Calculated properties

crystal  system  theory  remark  result
M-phase (P21/c) Hf₀.₅Zr₀.₅O₂ (1̄01) film with 8 layers of metal ions and vacuum on both sides  alternating Hf and Zr planes, -1.5% biaxial strain, clean surfaces  PBEsol on r2SCAN+rVV10 geometries  not checked against measurements  γ_surf (mean of both faces, relative to the equally strained crystal) 1.4 J/m2; excess energy over the strain-free bulk monoclinic polymorph (P21/c) 388.9 meV per cation; E_rel of the parent bulk at equal strain (ref. unstrained bulk m-phase, P21/c) 10.6 meV per cation; absolute difference in E_vac between the top and bottom surfaces 0.00 eV
a free-standing (-101) film of 10 cation layers cut from monoclinic (P21/c) HfO2  bare  r2SCAN+rVV10  not checked against measurements  γ_surf (mean of both faces) 1.9 J/m2; ΔE_tot w.r.t. the bulk P21/c phase 400.6 meV per cation; absolute difference in E_vac between the top and bottom surfaces 0.01 eV
a free-standing (011) film of 8 cation layers cut from monoclinic (P21/c) ZrO2  with 3 × (O replaced by 2 F) on each face per 38 Å² cell  LDA on r2SCAN+rVV10 geometries  not checked against measurements  γ_surf (mean of both faces, relative to the crystal and free HF and H2O at 0 K) -0.9 J/m2; E_rel w.r.t. bulk monoclinic P21/c, HF(g) and H₂O(g) at 0 K -257.5 meV per cation; E_sub per substitution of 2 F for one O on the pristine slab, using HF and producing H₂O (negative when energetically favoured) -2.020 eV; absolute difference in E_vac between the top and bottom surfaces 0.00 eV